Calculated properties

r2SCAN+rVV10 gives Na$_2$BaHgP$_2$ (Pmc2$_1$) a bulk modulus of 36 GPa.

r2SCAN+rVV10 predicts that PdHg$_4$ (Im-3m) (ISPIN = 1) has a bulk modulus of 69 GPa.

r2SCAN+U gives β-uranous-uranic oxide a bulk modulus of 154 GPa.

r2SCAN gives ScHfIr$_8$ (Amm2) (ISPIN = 1) a bulk modulus of 295 GPa.

r2SCAN+rVV10 predicts that CsRhSnO$_4$ (Pmmn) has a bulk modulus of 79 GPa.

As measured, NaNO2 (Imm2) has a bulk modulus of 21.9 GPa (single crystal, diamond-anvil single-crystal XRD). PBE predicts that NaNO$_2$ (sodium nitrite) (Imm2) has a bulk modulus of 24 GPa.

r2SCAN gives Co$_2$Pt$_8$As (P4/mmm) a bulk modulus of 215 GPa.

PBE predicts that BeB5P3 (P3m1) has a bulk modulus of 163 GPa.

r2SCAN predicts that NiPt$_2$Zn (P4/mmm) has a bulk modulus of 213 GPa.

r2SCAN gives Gd$_2$Ir$_7$ (R-3m) a bulk modulus of 232 GPa.

r2SCAN+rVV10 predicts that TlBaBiSnTe$_5$ (Cmc2$_1$) has a bulk modulus of 27 GPa.

r2SCAN gives Li$_2$BeSiO$_4$ (lithium beryllium silicate) (Pmn2$_1$) a bulk modulus of 118 GPa.

r2SCAN gives PdF$_2$ (palladium difluoride) (Im-3m) a bulk modulus of 27 GPa.

PBE predicts that Li$_4$(BF$_4$)$_3$F (R3) has a bulk modulus of 15 GPa.

r2SCAN gives Gd3GaBr3 (Pm-3m) a bulk modulus of 51 GPa.

r2SCAN predicts that HfTa$_3$O$_6$ (R-3) has a bulk modulus of 158 GPa.